Calculated properties

| Crystal | Space group | System | Theory | Remark | Result |
|---|---|---|---|---|---|
| Ge(110) surface with all other surface sites capped by H | - | reaction PH3(g) → PH2* + H* (dissociative adsorption) at two bonded surface atoms (bare Ge and bare Ge), in-plane supercell area 1.36 nm² | HSE06-D3(BJ)//r²SCAN+rVV10 | r2SCAN+rVV10 missed its lab check on barriers | activation barrier relative to the adsorbed state 0.93 eV; ETS relative to separated reactants -0.08 eV; activation energy of the reverse reaction 1.68 eV |
| the reaction MoCp(CO)* → Mo(Cp)* + CO* on Mo(111) | - | - | non-spin-polarized r²SCAN+rVV10//rev-vdW-DF2 in VASP | the same calculation in rev-vdW-DF2 missed its lab check; these minima needn't be the lowest | forward activation energy from the local minimum immediately preceding the transition state 0.044 eV; reverse reaction barrier, Eb,rev, from the minimum reached by downhill relaxation from the TS to the product side 0.731 eV |
| slab model of the orthorhombic Pca21 HfO2 (001) surface (free-standing, 6 cation layers) | - | polar axis [001], 1 NH3 added to each side of the 26 Å² surface cell, positive and negative refer to the as-cut polarization | r²SCAN on r²SCAN+rVV10 geometries | not checked against measurements; the film left that phase as it relaxed, and what it became depends on the search | slab energy in excess of the bulk crystal and free NH3 at 0 K, divided by the total area of both surfaces 0.991 J m-2; energy measured from the monoclinic (P21/c) bulk and a reservoir of free NH3 at 0 K 331.7 meV per cation |
| Al5 cluster on Ru(0001) | - | most stable configuration found, no reaction with the surface | DFT-PBEsol | the same calculation in r2SCAN+rVV10 missed its lab check | −E_form per atom of the adsorbed cluster, relative to isolated adatoms (positive = stable) 0.22 eV; E_form per atom (vs. bulk metal) -0.91 eV; mean adsorption energy per atom relative to free atoms (positive = exothermic) 4.72 eV; reaction energy for dissociation into adsorbed fragments of 3 and 2 atoms 0.56 eV |
| amorphous Al2O3 surface with an OH density of 7.2 nm⁻² | - | reaction O-H* + MoO2Cl2 → O-MoO2Cl* + HCl at a full inhibitor layer of 1,2,4-triazole (bound by triazole + OH* → C2H2N3* + H2O; 2.7 per nm²), in-plane cell area 1.11 nm² | rev-vdW-DF2//r²SCAN+rVV10 | not checked against measurements; from a constrained structure, not a true saddle; one patch of a glass that a learned potential made; the slab has a lower form | ETS relative to the separated reactants -0.17 eV; activation energy from the adsorbed state 0.98 eV |
| P21/c HfO2 co-doped with 3.12% Y and 3.12% Sc on the cation sublattice, charge-compensated by vacancies on 1.56% of O sites | - | zero pressure, one Hf30YScO63 SQS | DFT-PBEsol | - | εr^S (static, mean) 18.0; lowest principal clamped static permittivity ε^S 15.1; intermediate principal value of the clamped static dielectric tensor 18.7; highest principal static relative permittivity at constant strain 20.3 |
| bare (0001) surface of β-Si3N4 | - | etch step CH3F(g) → CH3 (on 1 N) + F (on 1 Si) (CH3F breaking its C-F bond), A_cell = 1.50 nm² | r²SCAN+rVV10 | the surface is metastable, as it has a lower form | highest occupied level of the slab relative to the vacuum level before reaction -6.21 eV; pre-reaction lowest unoccupied energy level of the slab with respect to vacuum -3.33 eV; change Δp in the outward component of the cell's electric dipole moment from the starting surface to the activated complex 0.45 e Å |
| La-substituted wurtzite Al0.83Sc0.17N (8.33% cation-site substitution) | - | stress-free, Al36Sc8La4N48 SQS supercell, one configuration, monodomain | DFT (LDA) | the same calculation in r2SCAN+rVV10 missed its lab check | piezoelectric coefficient d33 15.5 pm/V; piezoelectric coefficient d31 -6.0 pm/V; piezoelectric coefficient d15 -5.7 pm/V; d33,f piezo coefficient of a clamped thin film (c-axis direction) 9.49 pm/V |
| gaseous FeI(CO)4⁺ | - | singlet, cation of: tetracarbonyliodoiron | PBE0-D3(BJ)//ωB97X-D3(BJ) | - | Eel(S = 1) − Eel(S = 0) 0.33 eV; E_elec(quintet) − E_elec(singlet) 0.49 eV |
| the reaction Al(N(CH3)2)2* + TiF4* → Al(N(CH3)2)2F* + TiF3* on Al-terminated γ-TiAl(110) | - | - | r²SCAN+rVV10//rev-vdW-DF2 | this method puts whole depositions too far uphill; the energy of spin polarization is rev-vdW-DF2's; the slab's lower magnetic state isn't used | ΔE_rxn (species adsorbed separately) 0.41 eV |
| gas-phase ion-pair formation e⁻ + Se(NMe2)2 → Se(NMe2)⁺ + NMe2⁻ + e⁻ | - | - | B2GP-PLYP-D3(BJ)//ωB97X-D3(BJ) | not checked against measurements | thermochemical threshold at 0 K 8.96 eV |
| Zr–N bond cleavage in ZrF3-NHZr(OH)3 (a cluster model of the oxidized zirconium nitride surface) by F⁻ in aqueous solution | - | 1 M etchant, 3 more waters treated explicitly, bond from the metal to the incoming group forms first | LC-ωPBE-D3(BJ)/SMD//B3LYP-D4 | this method missed its lab check; includes the metal's uptake of water; the metal may hold too few waters; forms with a further bridge, which can be much lower, were left out | G_rel of the reactant complex (RC) at 25 °C, with the infinitely separated reactants set to zero -139.8 kJ mol⁻¹; free energy of the Zr–F bond-forming transition state TS1 relative to the isolated reactants at 25 °C -124.7 kJ mol⁻¹; relative Gibbs energy ΔG of the intermediate (bond uncleaved, incoming non-water group bound to the metal, 25 °C, separated reactants as zero) -202.7 kJ mol⁻¹; Gibbs free energy change ΔG on going from the separated reactants to the second TS (Zr–N scission) at 25 °C -114.4 kJ mol⁻¹; relative Gibbs energy of the post-reaction complex (25 °C, separated reactants as zero) -219.5 kJ mol⁻¹ |
| amorphous InGaZnO_x (In/Ga/Zn molar ratio 2/2/1) | - | O atom (neighbours Ga at 1.84 Å (which has 4 O), In at 2.11 Å (5 O), In at 2.16 Å (5 O)), melt-quench model no. 4, without defects | LAK ΔSCF on r²SCAN geometries | not checked against measurements; a learned potential made the glass | oxygen 1s core-level binding energy minus its mean value in the film without defects -0.10 eV |
| amorphous oxide of In and Ga in the atomic ratio 1:2 | - | O atom (bonded to 3 Ga; 3.79 Å from the defect) at an O vacancy (charge +2; the missing O was bonded to 4 Ga; nearest metals Ga at 2.1 Å, Ga at 2.1 Å, Ga at 2.1 Å, Ga at 2.2 Å and Ga at 3.3 Å) | DFT (r2SCAN) | such values missed their lab check; a learned potential made the glass | ¹⁷O C_Q 6.00 MHz; EFG asymmetry parameter η 0.24 |
| gaseous TiCl3(OtBu) | - | name: (tert-butoxo)trichlorotitanium | binary-encounter-Bethe (BEB) theory on Hartree-Fock orbitals with an ωB97M-V threshold | not checked against measurements; Hartree-Fock's electronic state may differ from DFT's | total ionization cross section at an incident electron energy of 12 eV 0.356 Å²; total ionization cross section at an incident electron energy of 15 eV 2.10 Å²; total ionization cross section at an incident electron energy of 20 eV 7.42 Å²; total ionization cross section at an incident electron energy of 30 eV 15.1 Å²; total ionization cross section at an incident electron energy of 50 eV 21.7 Å²; total ionization cross section at an incident electron energy of 70 eV 23.3 Å² |
| substitutional defect Ru_Pt in an unsupported 1T-PtS2 sheet one monolayer thick | - | - | r²SCAN+rVV10 + spin-orbit coupling | such values missed their lab check | (+/0) level relative to the valence band maximum 0.00 eV; (+/0) level's depth below the conduction band minimum 2.02 eV; (+1/0) transition level referenced to vacuum -6.60 eV; (0/-) level relative to the valence band maximum 1.20 eV; (0/-) level's depth below the conduction band minimum 0.81 eV; (0/-1) transition level referenced to vacuum -5.40 eV |
| a free-standing (-111) film of 5 cation layers cut from monoclinic (P21/c) Hf0.5Zr0.5O2 | - | Hf and Zr in alternate planes, with 5 H2O taken up on each face per 44 Å² cell | r²SCAN+rVV10 | not checked against measurements; some molecules are loosely bound and turn easily; sensitive to the arrangement of H | abs(E_vac(top face) − E_vac(bottom face)) 0.08 eV; ionization potential change ΔI compared with the bare slab (bulk valence band top to vacuum level, both faces averaged) -1.32 eV |
| rhombohedral IGZO (ZnInGaO4) | R3m, no. 160 | Ti at the In position (Ti_{In}) | r²SCAN with HSE06 band edges + a polaron self-interaction correction | such peaks were too low in GaN; this method missed its lab check on levels | emission maximum assuming radiative hole capture by a center of charge 0 2.07 eV |
| non-crystalline HfAl2O5 | - | reaction Al-O + HF → Al-F + H-O of one molecule with one Al-O bond, single typical site: bond length 1.82 Å, Al under attack with 5 O neighbors, departing O with 3 Al neighbors and angles to the bond of 98° and 132° | PBE0-D3(BJ) on r²SCAN+rVV10 geometries | a learned potential made the glass; the molecule splits at another bond first; the attacked bond doesn't fully break | computed Eg (supercell, Γ, product state) 6.63 eV |
| gas-phase reaction GaF3(NH3) → GaF3 + NH3 | - | - | ωB97M(2)//PBE0-D3(BJ) | this method missed its lab check | BDE_298 151.8 kJ mol⁻¹ |
| amorphous In-Ga oxide (In:Ga = 3:1) | - | Ga atom (bonded to 4 O; 3.54 Å from the defect) at interstitial H (charge -1; as H on metal; nearest metals Ga at 1.5 Å, Ga at 3.0 Å, In at 3.0 Å, Ga at 3.1 Å and Ga at 3.2 Å) | DFT (r2SCAN) | such values missed their lab check; a learned potential made the glass; usually not the lowest form at this charge | ⁷¹Ga C_Q 15.1 MHz; EFG asymmetry parameter η 0.13 |
| pair of neutral C and Te atoms in vacuum | - | lowest of the calculated electronic states | scalar-relativistic r²SCAN | - | energy of the HOMO with the atoms 0.15 Å apart -1.49 eV; energy of the HOMO with the atoms 0.2 Å apart -4.43 eV; energy of the HOMO with the atoms 0.25 Å apart -4.90 eV; energy of the HOMO with the atoms 0.3 Å apart -4.51 eV; energy of the HOMO with the atoms 0.35 Å apart -3.36 eV; energy of the HOMO with the atoms 0.4 Å apart -1.62 eV |
| near-interface O vacancy in Al2O3/Si(001) | - | depth 4.3 Å in a-Al2O3 from interface 1, top Si(001) face/Al2O3, site bound to 3 Al | HISS | one site in one model; includes a wider rearrangement of the stack; not converged with the cell's size; an unsure charge correction; a lower structure may be missing; the same calculation in HSE06 missed its lab check | effective correlation energy U for defect charge q = +1 -1.05 eV |
| defective SrTiO3 (perovskite, 8 f.u. cell, 1 Ti vacancy + 2 O vacancies) | - | zero-stress geometry in P1, lowest-energy atomic arrangement found, axes chosen so that apc ≤ bpc ≤ cpc | DFT (LDA) | not checked against measurements; omits the quantum motion that keeps real SrTiO3 non-polar; includes local shifts around the defects | average Ti polar off-centering along a 0.037 Å; average Ti polar off-centering along b 0.061 Å; mean polar displacement Δ_Ti along c 0.020 Å |
| CH3 adsorbed on Rh(111) precovered with 3.0 CH2CHCH2 per nm² | - | 1.01 nm² cell | rev-vdW-DF2 | - | shortest C–Rh bond length between adsorbate and surface 2.09 Å; intramolecular C–H bond length of the adsorbed species 1.10 Å |
| the aqueous cleavage of the Si-O bond of Si(OH)2F-OSi(OH)3 (a cluster model of SiO2) by HF2⁻ | - | 3 further explicit waters, etchant at 1 mol/L, associative path | ωB97M-V/C-PCM//B3LYP-D4 | this method missed its lab check; in ωB97M-V/SMD it lies below a neighboring minimum, so is no barrier from that side | TS2 free energy referenced to the free reactants (H-transfer step, T = 25 °C) 18.0 kJ mol⁻¹ |
| scission of surface-bound Ti(NH2)(HI)I2 into surface-bound Ti(NH2)I2 and HI on the N/Ti termination of TiN(100) | - | - | rev-vdW-DF2 | this method missed its lab check; a bond is so stretched that an adsorbate may be little more than its pieces; the path may not begin at the reactant's pose | activation barrier relative to the adsorbed reactant 0.13 eV |
| MoO2I2* dissociation to MoO2I* + I* over the hexagonal MoSi2(10-11) surface with Si termination | - | - | harmonic transition-state theory on RPBE//rev-vdW-DF2 | it probably has a faster way to split | log10 of the forward rate constant in s⁻¹ at 200 °C 12.4; log10 of the forward rate constant in s⁻¹ at 300 °C 12.4; log10 of the forward rate constant in s⁻¹ at 400 °C 12.4; log10 of the reactive sticking coefficient at 300 °C 0.0 |
| wurtzite InN | P63mc | interstitial Cl | hybrid DFT (HSE06) | - | distance between Cl and its nearest neighbor N in the +1 charge state 1.74 Å |
| Ta2N | P-31m | Ni on Ta's site | DFT (r2SCAN) | not checked against measurements | heat of solution of nickel (references: bulk Ni and bulk Ta) 2.30 eV |
| clean copper (110) surface | - | reaction aniline → NHPh* + H* (by N-H scission), surface cell area 1.08 nm², p = 10 Pa | transition-state theory on rev-vdW-DF2//r²SCAN+rVV10 | this method missed its lab check on sticking probabilities | kB T² d ln k/dT for the reaction from the adsorbed state at 250 °C 1.02 eV; lg(k/s⁻¹) for the reaction starting from the adsorbed state, 250 °C 3.4; common logarithm of the rate coefficient for the reverse process (per second) at 250 °C 4.5; base-10 logarithm of the reactive sticking coefficient, 250 °C -3.6 |
| SiO2 (nitrided) on SiC (4H polytype, (11-20) plane) | - | Si atom (bonded to 1 N at 1.78 Å and 3 C at 1.87 to 1.91 Å; 2.2 Å into the 4H-SiC from the interface) in a stack | hybrid DFT (HSE06) | one small model of the interface | ground-state intrinsic atomic orbital charge q_IAO of Si 1.17 e |